Q: What does rev-vdW-DF2//PBE0-D3(BJ) give for the gas-phase reaction Al(CH3CH(CH2)CH3)Cl2 → AlHCl2 + CH3C(CH2)CH3 (remark: the same calculation in ωB97M-V missed its lab check on main-group barriers; the saddle lies below the separated products)?
A: The activation enthalpy ΔH‡ at 298 K, one step is 100.4 kJ mol⁻¹.

Task: estimate the harmonic transition-state theory on r2SCAN+rVV10//rev-vdW-DF2 result for the reaction AlF* + H* → Al* + HF* on Al/Ni-terminated NiAl(110) (remark: the same calculation in rev-vdW-DF2 missed its lab check on barriers; no saddle was found on the path).
Answer: log10(kf/s⁻¹) at 200 °C, per site at unit coverages -15.4, log10(kf/s⁻¹) at 300 °C, per site at unit coverages -10.0 and log10(kf/s⁻¹) at 400 °C, per site at unit coverages -6.3

Task: estimate the r2SCAN+rVV10 result for the reaction [C6H17NSi2]H* + Ru(EtCp)2 → [C6H17NSi2]Ru(EtCp)* + EtCpH (Ru(EtCp)2 = bis(ethylcyclopentadienyl)ruthenium) at a full inhibitor layer of hexamethyldisilazane (bound by SiMe3(NHSiMe3) → Si2C6H18N* + ½ H2; 1.9 per nm²) on Ru (0001), bare (simulation cell cross-section 1.57 nm²).
Answer: reacting H···C separation at the transition state 1.33 Å, reacting Ru···N separation at the transition state 2.18 Å, reacting N···H separation at the transition state 1.43 Å, shortest reacting Ru–C bond distance in the transition-state structure, of 5 2.15 Å and longest reacting Ru–C distance at the TS (of 5) 3.08 Å

Q: What does r2SCAN ΔSCF on r2SCAN+rVV10 geometries give for a Cl atom (bonded to Si of the surface) of reacted SiCl2 (split into ClSi (on Si) and Cl (on Si)) on clean Si(100)-p(2×2) surface with asymmetric dimers (θ = 0.85 nm⁻²) (remark: not checked against measurements; other products may be lower)?
A: The Cl 2p3/2 binding energy shift relative to Cl bonded to Si in gas-phase SiCl2 is -2.11 eV, the initial-state Cl 2p3/2 chemical shift referenced to Si-bonded Cl in the free SiCl2 molecule is -0.17 eV and the Cl 2p3/2 BE shift due to final-state effects, referenced to Cl bound to Si in SiCl2 vapor is -1.94 eV.

Q: What does PBEsol on r2SCAN+rVV10 geometries give for a free-standing Hf0.5Zr0.5O2 slab (parent phase: polar orthorhombic Pca21, orientation: (001), cation layers: 5) (c-axis bulk polarization, alternating hafnium and zirconium planes, uncovered surfaces, face polarity assigned as cut) (remark: not checked against measurements; the film left that phase as it relaxed, and what it became depends on the search)?
A: The surface excess energy per unit area relative to the parent crystal, averaged over both sides is 1.555 J/m², the energy measured from that of the bulk P21/c monoclinic structure is 569.2 meV per cation and the E_vac(P+ face) − E_vac(P− face) is 0.05 eV.

Task: estimate the r2SCAN+rVV10 result for HfO2:Pb (Pca2₁, 3.12% cation-site substitution, 1.56% of O sites vacant for charge balance) (stress-free, single Hf31PbO63 special quasirandom structure, collective polarization reversal through the nonpolar tetragonal intermediate) (remark: the tetragonal structure is no minimum here, so the path may pass by others).
Answer: saddle-point volume per cation site 33.39 Å3 and calculated E_gap (at the transition state) 3.45 eV

Task: estimate the r2SCAN-D4//ωB97X-D3(BJ) result for gaseous NiBr(NH2) (name: amidobromonickel) (remark: not checked against measurements; a ground state's spin is unsure; an electronic state is unsure).
Answer: adiabatic ionization energy 9.14 eV

Task: estimate the transition-state theory on r2SCAN+rVV10 result for acetylacetone (enol) adsorbed on β-Si3N4(0001) with mixed OH/NH termination (6.0 and 6.0 groups per nm², respectively) (simulation cell cross-section 1.50 nm²) (remark: not checked against measurements; the slab has a lower form).
Answer: Arrhenius activation energy for molecular desorption (250 °C) 0.68 eV, log₁₀ of the Arrhenius prefactor for desorption of the intact molecule, in s⁻¹, at 250 °C 17.1, log10 of the rate constant for non-dissociative desorption in s⁻¹ at 150 °C 9.0, log10 of the rate constant for non-dissociative desorption in s⁻¹ at 250 °C 10.6, log10 of the rate constant for non-dissociative desorption in s⁻¹ at 350 °C 11.6 and log10 of the rate constant for non-dissociative desorption in s⁻¹ at 450 °C 12.3